We ran r2SCAN on monoclinic La2 Si1 Zn1 (space group P2_1/m, no. 11) and found that its density of states within about 0.2 eV of the Fermi level is 0.745 states/eV per atom.
We ran HSE06 on the trigonal Au2 C1 N1 V4 (10-10) surface (space group P-3m1, no. 164) (10.1 Å thick film) and found that its work function is 3.6 eV.
We ran HSE06 on orthorhombic Ru6 V5 Zn1 (space group Cmmm, no. 65) and found that its theoretical band gap is 0.0 eV.
We ran r²SCAN+SOC on the (0001) surface of Ti3W4 (space group R-3m) (19.0 Å film) and found that its theoretical band gap is 0.0 eV.
When the cubic Ir1 Nb1 Ti1 V1 (110) surface (space group F-43m, no. 216) (10.9 Å thick film) is calculated with HSE06, the theoretical band gap is 0.0 eV.
We ran WC on C incorporated on the As sublattice (C_As) (site 3 of 3) in monoclinic Al1 As3 Ga2 (space group Cc, no. 9) (1/24 substitution) (remark: doubtful: it includes the strain energy of another functional's geometry) and found that its substitution energy is 2.4 eV.
When monoclinic N4 Ta1 Ti2 Zr1 (space group P2/m, no. 10) is calculated with HSEsol, the density of states within about 0.4 eV of the Fermi level is 0.312 states/eV per atom.
We ran r²SCAN+D3(BJ) on monoclinic Hf5 Se7 Te3 (space group Cm, no. 8) and found that its lattice constant a is 33.09 Å, its lattice constant b is 3.819 Å and its lattice constant c is 6.478 Å.
We ran OFR2 on a neutral Pt-site vacancy (V_Pt) (site 4 of 4) in monoclinic Pt8 Sr3 Y1 (space group Cm, no. 8) (pure-element reservoirs, 36-atom supercell) (remark: doubtful: it includes the strain energy of another functional's geometry) and found that its formation energy is 2.2 eV.
When Mg incorporated on the Ti sublattice (Mg_Ti) in tetragonal Co3 Ta1 Ti2 (space group P4/mmm, no. 123) (1/8 substitution) is calculated with MS-PBEl (remark: doubtful: it includes the strain energy of another functional's geometry), the substitution energy is -0.5 eV.
When triclinic B7 Ga1 In2 N10 (space group P1, no. 1) is calculated with r2SCAN, the density is 5.415 g/cm³, the mean distance to the nearest neighbour is 1.634 Å, the lattice constant a is 4.900 Å, the lattice constant b is 5.570 Å, the lattice constant c is 6.337 Å and the mean distance from Ga to its 4 nearest neighbours is 1.890 Å.
When Sb incorporated on the Se sublattice (Sb_Se) in rhombohedral Pb2 Se1 Te1 (space group R3m, no. 160) (1/7 substitution) is calculated with LDA (remark: doubtful), the net spin moment of the cell is 0.000 μB and the largest spin moment on one atom is 0.000 μB.
We ran MGGAC on the (101) surface of InGaTe2 (space group I4/mcm) (7.8 Å film) and found that its electron affinity is 4.0 eV.
When a neutral Sb antisite on the As site (Sb_As) (site 2 of 3) in tetragonal As7 In8 Sb1 (space group I-42m, no. 121) (supercell size: 32 atoms) is calculated with r2SCAN, the theoretical gap between filled and empty levels is 0.038 eV.
We ran vdW-DF-cx on KNbO3 (space group Amm2) and found that its theoretical widest gap near the Fermi level is 2.058 eV and its theoretical gap between filled and empty levels is 2.058 eV.
We ran MACE-MPA-0 (machine-learned potential) on a neutral N-site vacancy (v_N) (site 1 of 3) in hexagonal N5 Nb4 V1 (space group P-6m2, no. 187) (pure-element reservoirs, 40-atom supercell) and found that its formation energy is 3.1 eV.
We ran PET-OMat-S (machine-learned potential) on tetragonal Al1 Au3 Pd4 (space group I4/mmm, no. 139) and found that its shear modulus (Hill average) is 37.15 GPa, its Young's modulus (Hill average) is 103.0 GPa, its elastic constant C11 is 189.4 GPa, its elastic constant C12 is 110.5 GPa, its elastic constant C13 is 145.1 GPa and its elastic constant C33 is 178.9 GPa.
We ran HSE06 on Ir incorporated on the Zn sublattice (Ir_Zn) in LN-type ZnTiO3 (1/8 substitution) and found that its theoretical widest gap near the Fermi level is 2.728 eV, its theoretical gap between filled and empty levels is 0.000 eV, its net spin moment of the cell is 1 μB and its largest spin moment on one atom is 0.143 μB. In the lab, undoped ZnTiO3 (R-3) shows a band gap of 3.06 eV.
We ran r2SCAN on the (101) surface of YCu4Al2 (space group I4/mmm) (11.9 Å film) and found that its surface energy is 1.6 J/m².
We ran r2SCAN on tetragonal Cl5 Cs2 Ge1 I1 (space group I4mm, no. 107) and found that its elastic constant C33 is 14.46 GPa, its elastic constant C44 is 8.03 GPa, its Poisson's ratio (Hill average) is 0.266, its longitudinal speed of sound in a polycrystal is 2.386 km/s, its transverse speed of sound in a polycrystal is 1.347 km/s and its elastic Debye temperature is 138.8 K.
When a 2D sheet of monoclinic Br6 Mn2 Pb1 (space group C2/m, no. 12) (1L) is calculated with LDA, the formation energy is -1.0 eV per atom.
When a neutral interstitial H atom (H_i) in orthorhombic Au5 In3 (space group Cmcm, no. 63) (supercell size: 32 atoms) is calculated with HSE06, the density of states within about 0.4 eV of the Fermi level is 0.280 states/eV per atom.
When Ni3Cu4 (space group C2/m) is calculated with PBEsol+SOC, the density of states within about 0.2 eV of the Fermi level is 0.938 states/eV per atom, the largest spin moment on one atom is 0.152 μB and the largest orbital moment on one atom, in size is 0.018 μB.
When rhombohedral Fe1 O6 Sc2 Sr1 (space group R-3, no. 148) is calculated with PBEsol, the density of states within about 0.4 eV of the Fermi level is 0.368 states/eV per atom, the spin polarisation near the Fermi level is -99.58 % and the largest spin moment on one atom is 1.651 μB.
We ran r2SCAN on Br incorporated on the Cl sublattice (Br_Cl) in monoclinic CdC4N2H4Cl2 (space group C2/m, no. 12) (1/4 substitution) and found that its substitution energy is 0.3 eV.
We ran HSE06 on Ta incorporated on the Zr sublattice (Ta_Zr) in tetragonal Fe2 In1 Zr2 (space group P4/mbm, no. 127) (1/12 substitution) (remark: doubtful) and found that its substitution energy is 0.5 eV.
When a neutral Rh antisite on the Si site (Rh_Si) (9-fold site) in hexagonal Hf1 Rh6 Si4 (space group P-6m2, no. 187) (pure-element reservoirs, 33-atom supercell) is calculated with PBEsol, the formation energy is 5.8 eV.
We ran PET-MAD-S 1.6 (machine-learned potential) on the cubic Al1 Mo1 (001) surface (space group Fd-3m, no. 227) (7.7 Å thick film) and found that its surface energy is 2.6 J/m².
We ran LDA on As incorporated on the S sublattice (As_S) (site 2 of 6) in trigonal Mo3 S6 Se2 Sn1 (space group P3m1, no. 156) (1/18 substitution) (remark: doubtful: it includes the strain energy of another functional's geometry) and found that its substitution energy is 1.7 eV.
We ran PBEsol on a neutral Mn interstitial in TiMnGaC (space group P63mc) (32-atom cell) (remark: doubtful) and found that its net spin moment of the cell is 7.814 μB.
We ran r2SCAN on the monoclinic Ga1 N4 Sc3 (010) surface (space group C2/m, no. 12) (7.8 Å thick film) and found that its electron affinity is 2.7 eV.
When a neutral Se antisite on the S site (Se_S) in orthorhombic Hg4 S1 Se3 (space group Pmm2, no. 25) (pure-element reservoirs, 32-atom supercell) is calculated with LDA (remark: doubtful: it includes the strain energy of another functional's geometry), the formation energy is 0.3 eV.